Compound	Space group	Functional	Bulk modulus B [GPa]
Ru1 Ta4	I4/m	r²SCAN	230
S2 Sc3	R3̄m	r²SCAN+rVV10	90
Ge7 In1 Zr4	Pmm2	r²SCAN	107
Bi4 Sc5 Se1	I4/m	r²SCAN+rVV10	69
Na1 O8 P2 Sb1	R3̄	r²SCAN+rVV10	31
N4 Se1 Zn3	Pmn2₁	r²SCAN	161
Ca1 Nd1 Te2	P4/nmm	r²SCAN	50
Ag8 Au1 Ge4 Hg3 S8 Te8	P1	r²SCAN+rVV10	42
C1 Co3 Ga1	Pm3̄m	r²SCAN	220
Sb1 Sn4 Te3	I4/mmm	r²SCAN+rVV10	49
α-Bi₂O₂(SeO₃)	Aem2	r²SCAN+rVV10	51
Al1 Ba2 Te4	P2₁/m	r²SCAN+rVV10	30